Computed values

* Al_Zr near the a-ZrO2/a-Al2O3 interface, 4.7 Å deep in the a-ZrO2 layer measured from interface 1, bonded to 6 O: HSE (remark: one site in one model) M_tot (spin) for charge state +1 0.00 μB, nearest-neighbour distance of the Al atom (Al–O), q = +1 1.790 angstrom, q_IAO(Al), charge state +1 1.20 e
* one Ne atom on free-standing graphene with a trivacancy, saddle-point configuration for penetration: r2SCAN+rVV10 (remark: the spin state depends on the k-mesh) total spin magnetic moment 0.00 μB, largest absolute site moment pointing against the main moment, in its PAW sphere 0.14 μB, largest local magnetic moment (magnitude, within the PAW sphere) 0.59 μB
* near-interface V_N, Si3N4 on the polar faces of Al0.25Ga0.75N, Al0.25Ga0.75N side of interface 2, the N-face (000-1) of Al0.25Ga0.75N facing Si3N4, 5.9 Å in, 2 Al and 2 Ga neighbours: HSE (remark: one site in one model) M_tot (spin) for charge state -1 0.00 μB, shortest Al-Ga distance across the vacancy in charge state -1 2.92 angstrom
* lone Ar atom on free-standing graphene missing two adjacent carbon atoms, saddle-point configuration for penetration: rev-vdW-DF2 on r2SCAN+rVV10 geometries (remark: bonds of the sheet break open; the top is a crossing of two spin states, not a saddle; the spin crossing may be too high) total spin magnetic moment 2 μB
* B on C's site with added H near the interface of SiO2 on 4H-SiC(11-20), 2.2 Å into the 4H-SiC from interface 1: HSE (remark: one site in one model; the passivant doesn't stay bonded at the defect; its depth differs with its charge) M_tot (spin) for charge state +4 0.00 μB
* Ga vacancy near the HfO2/GaAs(110) interface, distance 7.1 Å into GaAs from interface 2, (110) lower face of GaAs meeting HfO2, site coordinated by 4 As: HSE (remark: one site in one model; the defect moves or rebonds away from this site) M_tot (spin) for charge state +1 0.00 μB, d(As–As), shortest across the vacancy in the +1 charge state 2.46 angstrom
* P-site vacancy with F added, near the interface of pseudomorphic In0.5Ga0.5As on InP(001), depth in InP = 2.3 Å, relative to interface 1: HSE (remark: one site in one model) M_tot (spin) for charge state +2 0.00 μB, nearest-neighbour distance of the F atom (F–In), q = +2 2.242 angstrom, q_IAO(F), charge state +2 -0.56 e
* near-interface O interstitial at Al2SiO5 on GaN(0001), 3.1 Å into the amorphous Al2SiO5 from interface 2, the N face, (000-1), of GaN against Al2SiO5, bonded to 1 Al + 1 O at charge +1, bonded to 1 Al + 1 Si at charge -2: HSE (remark: one site in one model) M_tot (spin) for charge state +1 1 μB, nearest-neighbor distance of the O atom, to O, charge state +1 1.301 angstrom, q_IAO(O), charge state +1 -0.12 e, largest Hirshfeld atomic magnetic moment, on O, in charge state +1 0.55 μB
* Si vacancy near the Si3N4/Si(001) interface, site with 4 bonded Si neighbours, 2.5 Å into Si from interface 1: HSE (remark: one site in one model; the carrier is trapped on other atoms nearby; its rebonding leaves an atom further out short of a bond) M_tot (spin) for charge state -1 1 μB, d(Si–Si), shortest across the vacancy in the -1 charge state 2.45 angstrom, largest Hirshfeld atomic magnetic moment, on Si, in charge state -1 0.40 μB
* isolated O2 molecule on unsupported graphene with a V6 pore (one hexagon removed) terminated by 6 H atoms, one per edge atom, at its physisorption site: rev-vdW-DF2 on r2SCAN+rVV10 geometries total spin magnetic moment 1.99 μB
* carbon on oxygen's site with extra hydrogen near the interface of amorphous SiO2 on amorphous InGaZnO4, model 2, 1.7 Å from interface 1 on the amorphous SiO2 side: HSE (remark: one site in one model; the passivant doesn't stay bonded at the defect) M_tot (spin) for charge state +5 0.00 μB
* interstitial H near the interface of SiO2 on Si0.5Ge0.5(001) strained to Si, 1.1 Å into the amorphous SiO2 from interface 2, bonded to 1 O at charge +1, bonded to 1 Si at charge -1: HSE (remark: one site in one model; its rebonding leaves an atom further out short of a bond) M_tot (spin) for charge state 0 1 μB, nearest-neighbour distance of the H atom (H–Si), q = 0 1.473 angstrom, q_IAO(H), charge state 0 -0.18 e, largest Hirshfeld atomic magnetic moment, on Ge, in charge state 0 0.43 μB